r2SCAN molecular dynamics gives a recoiling C atom in SiC (F-43m) (bonded to 4 Si, 184-atom cell at 0 K, kicked along [1 0.08 0.09], 55° from pointing at a bonded neighbour, on a line that passes 0.5 Å from the C atom 4.3 Å ahead, one trajectory after a recoil of 22.6 eV) a distance of the struck atom from its site (at 2.36 fs) of 0.44 Å, a distance of the struck atom from its site (at 3.55 fs) of 0.65 Å, a distance of the struck atom from its site (at 4.78 fs) of 0.85 Å, a distance of the struck atom from its site (at 7.47 fs) of 1.25 Å, a distance of the struck atom from its site (at 10.56 fs) of 1.66 Å and a distance of the struck atom from its site (at 16.66 fs) of 2.37 Å.